Simulation summary

r2SCAN gives BaSm₅Al₃Si₉ON₂₀ in No. 1 (element: Al) a Vzz(Al) of 4.14 10²¹ V/m², a ηQ(Al) of 0.42, a ²⁷Al quadrupolar coupling constant of 14.67 MHz and a ν_NQR of the highest-frequency ²⁷Al line of 4.26 MHz.